According to hybrid DFT (HSE06), a neutral indium antisite on the scandium site in InPt2Sc2 [P4/mbm] (cell size N_atoms = 30) has a DOS within ~0.4 eV of EF of 0.469 states/eV per atom.
According to hybrid DFT (HSE06), mercury replacing aluminum in CaF2-type Al2Pt (substitution level 1/16) (remark: doubtful: it includes the strain energy of another functional's geometry) has a ΔE_sub of 1.8 eV.
According to r2SCAN+SOC, the (11-20) surface of Sc4Pt2AuAg [R-3m] (4.7 Å film) has a DOS within ~0.2 eV of EF of 0.885 states/eV per atom.
According to DFT (r2SCAN), thallium replacing indium (next to 4 In and 3 Ni) in In14Ni3Pd3 [R3m] (substitution level 1/28) has a DOS within ~0.4 eV of EF of 0.257 states/eV per atom.
At the DFT (PBEsol) level, carbon replacing boron in CrB-type BMn (with 12.5% carbon) shows a cell length a of 2.931 Å, a unit cell dimension b of 7.463 Å, a c lattice constant of 2.918 Å, a ⟨dNN⟩ (dopant site, 2-fold coordination) of 1.760 Å and a relative variation of the volume per atom of -0.918 %.
At the DFT (r2SCAN) level, Se substituting for P (site 3 of 3) in Ga8P7As [Fmm2] (1 in 14) shows a calculated widest DOS gap near the Fermi level EF of 1.628 eV and a calculated HOMO-LUMO energy gap ΔEHL of 0.000 eV.
According to N12, Co substituting for Fe in LiFeAl2O6 [C2/m] (1 in 5) (remark: not the ground state) has a total spin magnetic moment of the cell of 14 μ_B and a maximum spin magnetic moment on a single atom of 2.220 μ_B.
According to PBEsol+DMFT, the (010) facet of NiO6V2 [Amm2] (8.0 Å thick film) has a largest paramagnetic-state d-shell local moment at long times of 1.892 μ_B and a largest instantaneous d-electron local moment of 1.931 μ_B.
According to DFT-LDA, Ni substituting for In (site 2 of 2) in gamma-InSe [R3m] (1 in 14) has a maximum spin magnetic moment on a single atom of 0.660 μ_B.
According to hybrid DFT (HSE06), the (11-20) facet of ordered ZnS0.75Te0.25 [R3m] (3.9 Å thick film) has an electron affinity of 2.8 eV.
According to PET-OMAD-S (machine-learned potential), germanium replacing aluminum in AlMgRu4Sc2 [P4/mmm] (substitution level 1/4) has a ΔE_sub of -0.1 eV.
At the DFT (PBEsol) level, the (001) facet of Ag6Au2Mn [C2/m] (12.1 Å thick film) shows a mean nearest-neighbor separation of 2.790 Å, a slab thickness between the outermost nuclei of 10.02 Å and a minimum nearest-neighbour distance of 2.737 Å.
According to DFT (r2SCAN), zinc replacing silicon in zircon-type HfO4Si (substitution level 1/8) has a total spin magnetic moment of the cell of 2 μ_B and a maximum spin magnetic moment on a single atom of 0.321 μ_B.
At the hybrid DFT (HSE06) level, the (100) facet of GePtSi2Zr2 [Pmn21] (6.0 Å thick film) shows a calculated VBM–CBM gap of 0.0 eV.
According to hybrid DFT (HSE06), tungsten replacing hafnium (14-fold site) in Hf4O [C2/c] (substitution level 1/24) has a DOS within ~0.4 eV of EF of 0.428 states/eV per atom.
According to DFT (PBEsol), the (100) facet of NdP2Ru2 [I4/mmm] (4.0 Å thick film) (remark: not the ground state) has a mean nearest-neighbor separation of 2.387 Å, a slab thickness between the outermost nuclei of 2.011 Å and a minimum nearest-neighbour distance of 2.256 Å.
According to DFT-LDA, a neutral gallium vacancy (site 2 of 2) in Ga2In5P3Sb4 [Cm] (cell size N_atoms = 42) has a calculated HOMO-LUMO energy gap ΔEHL of 0.000 eV.
At the DFT (PBEsol) level, the (10-10) facet of Mo2N3Ta [P-31m] (12.9 Å thick film) shows a surface formation energy of 2.8 J/m^2.
At the HSE12s level, the (010) facet of Cl2H3Rb5 [C2/m] (8.7 Å thick film) (remark: doubtful: the cells may differ in a second way, such as a distortion that only some of them made, so their differences needn't come from the stated change) shows an electron affinity of 0.7 eV.
At the vdW-DF3-opt2 level, the (100) facet of CPZr3 [Cmcm] (6.9 Å thick film) shows a WF of 3.6 eV.
At the BEEF-vdW level, iron replacing vanadium in F5Li3OV [P1] (substitution level 1/4) (remark: doubtful: the moment doesn't fit the electron count, so bands are partly filled on this k-mesh) shows a total spin magnetic moment of the cell of 6.715 μ_B and a maximum spin magnetic moment on a single atom of 3.018 μ_B.
At the MACE-MPA-0 (machine-learned potential) level, the (11-20) facet of BaLaP2Pd2 [P-3m1] (10.5 Å thick film) shows a surface formation energy of 1.0 J/m^2.
At the DFT-LDA level, a neutral lead vacancy in AuI7Pb2 [P-1] (pure-element reservoirs, 30-atom supercell) (remark: doubtful: it includes the strain energy of another functional's geometry) shows a defect formation energy of 2.9 eV.
At the N12 level, the (100) facet of S2SiTe3Y6 [C2/m] (10.0 Å thick film) (remark: doubtful: it includes the strain energy of another functional's geometry) shows a surface formation energy of 1.2 J/m^2.